First-principles data

clean (111) facet of Cu, pentakis(dimethylamido)tantalum adsorbed on a full inhibitor layer of aniline (bound by aniline → C6H6N* + ½ H2; 5.4 per nm²), less one molecule per cell,, surface cell area 1.48 nm², p = 10 Pa / transition-state theory on r2SCAN+rVV10 (remark: not checked against measurements; with estimated vibrations) / log10 θ_eq of the intact molecule at 250 °C, neglecting reactions: -10.2